First-principles data

formula, space group, theory, remark, result
TiSi2Se6, P-31m, vdW-DF2, -, elastic constant C33 93.10 GPa; elastic constant C44 29.90 GPa; Poisson's ratio (Hill average) 0.295; longitudinal speed of sound in a polycrystal 4.650 km/s; transverse speed of sound in a polycrystal 2.506 km/s; elastic Debye temperature 291.3 K
HgZn4SSe4, R3m, DFT-PBEsol, -, elastic constant C33 118.5 GPa; elastic constant C44 22.00 GPa; Poisson's ratio (Hill average) 0.324; longitudinal speed of sound in a polycrystal 4.054 km/s; transverse speed of sound in a polycrystal 2.068 km/s; elastic Debye temperature 243.0 K
Ti4V2CN5, P3m1, DFT-PBEsol, -, elastic constant C33 669.0 GPa; elastic constant C44 115.8 GPa; Poisson's ratio (Hill average) 0.267; longitudinal speed of sound in a polycrystal 9.562 km/s; transverse speed of sound in a polycrystal 5.395 km/s; elastic Debye temperature 857.0 K
SrPt2Ag3, P6/mmm, DFT-PBEsol, -, "elastic constant C33 225.8 GPa; elastic constant C44 48.48 GPa; Drude plasma energy (mean over directions) 5.394 eV; Drude plasma energy (in the basal plane) 4.774 eV; Drude plasma energy (along c) 6.460 eV; resistivity times mean free path, ρλ (mean over directions) 14.25 10⁻¹⁶ Ω m²"
LaCoAl5, P4/mmm, DFT-PBEsol, -, elastic constant C33 196.2 GPa; elastic constant C44 60.59 GPa; Poisson's ratio (Hill average) 0.203; longitudinal speed of sound in a polycrystal 6.427 km/s; transverse speed of sound in a polycrystal 3.925 km/s; elastic Debye temperature 491.0 K
TiPtSe3Te, P3m1, HSE06+D3(BJ), -, elastic constant C33 61.12 GPa; elastic constant C44 31.53 GPa; Poisson's ratio (Hill average) 0.243
MnFe2Co, I4/mmm, DFT (r2SCAN), doubtful: it relaxed to a cell whose proportions differ from the given one's by over 8%, elastic constant C33 254.2 GPa; elastic constant C44 72.88 GPa; largest spin moment on one atom 3.466 μB
Al6N2P3As, P3m1, hybrid DFT (HSE06), -, elastic constant C33 226.8 GPa; elastic constant C44 44.86 GPa; Poisson's ratio (Hill average) 0.296; Vickers hardness (empirical estimate) 7.442 GPa; longitudinal speed of sound in a polycrystal 7.675 km/s; transverse speed of sound in a polycrystal 4.133 km/s
Y2IrNi3, R-3m, hybrid DFT (HSE06), -, elastic constant C33 211.5 GPa; elastic constant C44 42.49 GPa; Poisson's ratio (Hill average) 0.363; longitudinal speed of sound in a polycrystal 4.592 km/s; transverse speed of sound in a polycrystal 2.128 km/s; elastic Debye temperature 284.6 K
TiPt2Ga, P63/mmc, DFT-PBEsol, -, elastic constant C33 336.8 GPa; elastic constant C44 34.39 GPa; Poisson's ratio (Hill average) 0.367; longitudinal speed of sound in a polycrystal 4.584 km/s; transverse speed of sound in a polycrystal 2.100 km/s; elastic Debye temperature 280.9 K
Hf2MoAl3, R-3m, DFT-PBEsol, -, "elastic constant C33 269.4 GPa; elastic constant C44 103.0 GPa; Drude plasma energy (mean over directions) 3.624 eV; Drude plasma energy (in the basal plane) 3.031 eV; Drude plasma energy (along c) 4.585 eV; resistivity times mean free path, ρλ (mean over directions) 14.45 10⁻¹⁶ Ω m²"
ZrTi3Ge2, I4mm, DFT-PBEsol, -, elastic constant C33 282.9 GPa; elastic constant C44 78.53 GPa; Poisson's ratio (Hill average) 0.300
KSbTe2, R-3m, DFT-PBEsol, -, elastic constant C33 44.61 GPa; elastic constant C44 18.78 GPa; Poisson's ratio (Hill average) 0.261; longitudinal speed of sound in a polycrystal 3.182 km/s; transverse speed of sound in a polycrystal 1.811 km/s; elastic Debye temperature 183.8 K
Y3NiIn2Al3, P-62m, DFT-PBEsol, -, elastic constant C33 136.4 GPa; elastic constant C44 82.11 GPa; Poisson's ratio (Hill average) 0.227; longitudinal speed of sound in a polycrystal 5.296 km/s; transverse speed of sound in a polycrystal 3.149 km/s; elastic Debye temperature 377.3 K
Hf2Ti2SSe7, P3m1, rVV10, -, elastic constant C33 41.32 GPa; elastic constant C44 11.90 GPa; Poisson's ratio (Hill average) 0.241
ScAg2Si2, I4/mmm, hybrid DFT (HSE06), -, elastic constant C33 182.7 GPa; elastic constant C44 50.85 GPa; Poisson's ratio (Hill average) 0.322; longitudinal speed of sound in a polycrystal 5.237 km/s; transverse speed of sound in a polycrystal 2.685 km/s; elastic Debye temperature 345.0 K
Y3Ni2Ag, P4/mmm, hybrid DFT (HSE06), -, elastic constant C33 132.1 GPa; elastic constant C44 29.14 GPa; Poisson's ratio (Hill average) 0.300; longitudinal speed of sound in a polycrystal 4.391 km/s; transverse speed of sound in a polycrystal 2.345 km/s; elastic Debye temperature 283.6 K
KMgN3O6, R3, DFT-PBEsol, -, elastic constant C33 57.41 GPa; elastic constant C44 20.48 GPa; Poisson's ratio (Hill average) 0.311; longitudinal speed of sound in a polycrystal 4.689 km/s; transverse speed of sound in a polycrystal 2.453 km/s; elastic Debye temperature 355.9 K
BaAuIn5, P4/mmm, DFT-PBEsol, -, elastic constant C33 80.72 GPa; elastic constant C44 17.46 GPa; Poisson's ratio (Hill average) 0.302; longitudinal speed of sound in a polycrystal 3.100 km/s; transverse speed of sound in a polycrystal 1.650 km/s; elastic Debye temperature 184.2 K
CsRbHg2Bi2, P4mm, DFT-PBEsol, -, elastic constant C33 21.47 GPa; elastic constant C44 4.36 GPa; Poisson's ratio (Hill average) 0.315; longitudinal speed of sound in a polycrystal 1.757 km/s; transverse speed of sound in a polycrystal 0.913 km/s; elastic Debye temperature 90.95 K
In5PSb4, R3m, DFT-PBEsol, -, elastic constant C33 85.96 GPa; elastic constant C44 19.25 GPa; Poisson's ratio (Hill average) 0.298; Vickers hardness (empirical estimate) 3.223 GPa; longitudinal speed of sound in a polycrystal 3.659 km/s; transverse speed of sound in a polycrystal 1.962 km/s
RbYO2, P6_3/mmc, DFT-PBEsol, -, elastic constant C33 154.1 GPa; elastic constant C44 30.01 GPa; Poisson's ratio (Hill average) 0.263; longitudinal speed of sound in a polycrystal 5.444 km/s; transverse speed of sound in a polycrystal 3.086 km/s; elastic Debye temperature 400.2 K
Hf2TaC3, P-3m1, DFT (r2SCAN), -, elastic constant C33 558.4 GPa; elastic constant C44 229.4 GPa; Poisson's ratio (Hill average) 0.192; longitudinal speed of sound in a polycrystal 6.574 km/s; transverse speed of sound in a polycrystal 4.059 km/s; elastic Debye temperature 583.1 K
YGaSe3, P3m1, rev-vdW-DF2, -, elastic constant C33 41.83 GPa; elastic constant C44 13.91 GPa; Poisson's ratio (Hill average) 0.266
ZrTiSi, I4/mmm, DFT-PBEsol, -, elastic constant C33 302.7 GPa; elastic constant C44 90.29 GPa; Poisson's ratio (Hill average) 0.288
TaW2N3, P4/mmm, WC, -, elastic constant C33 776.0 GPa; elastic constant C44 170.0 GPa; Poisson's ratio (Hill average) 0.248; longitudinal speed of sound in a polycrystal 6.765 km/s; transverse speed of sound in a polycrystal 3.917 km/s; elastic Debye temperature 568.6 K
ZrNb2Al2, P4/mbm, DFT-PBEsol, -, elastic constant C33 228.1 GPa; elastic constant C44 107.2 GPa; Poisson's ratio (Hill average) 0.235; longitudinal speed of sound in a polycrystal 6.615 km/s; transverse speed of sound in a polycrystal 3.892 km/s; elastic Debye temperature 492.4 K
NbTi2Se6, R-3, rVV10, -, elastic constant C33 49.36 GPa; elastic constant C44 13.96 GPa; Poisson's ratio (Hill average) 0.242
Sn7Ge3Pb2, P3m1, DFT-PBEsol, -, elastic constant C33 77.70 GPa; elastic constant C44 18.74 GPa; highest zone-centre vibration of the computed cell 233.4 cm⁻¹; Poisson's ratio (Hill average) 0.293; longitudinal speed of sound in a polycrystal 3.369 km/s; transverse speed of sound in a polycrystal 1.822 km/s
CaPtP, P6_3/mmc, hybrid DFT (HSE06), -, elastic constant C33 110.5 GPa; elastic constant C44 34.69 GPa; Poisson's ratio (Hill average) 0.344; longitudinal speed of sound in a polycrystal 4.450 km/s; transverse speed of sound in a polycrystal 2.171 km/s; elastic Debye temperature 267.6 K
Sr2PtAuN, P4/mmm, DFT-PBEsol, -, "elastic constant C33 298.1 GPa; elastic constant C44 27.20 GPa; Drude plasma energy (mean over directions) 4.462 eV; Drude plasma energy (in the basal plane) 3.664 eV; Drude plasma energy (along c) 5.734 eV; resistivity times mean free path, ρλ (mean over directions) 16.61 10⁻¹⁶ Ω m²"
Ta3HfW2, P4/mmm, DFT-PBEsol, -, elastic constant C33 287.9 GPa; elastic constant C44 68.47 GPa; Poisson's ratio (Hill average) 0.350; longitudinal speed of sound in a polycrystal 4.141 km/s; transverse speed of sound in a polycrystal 1.991 km/s; elastic Debye temperature 256.8 K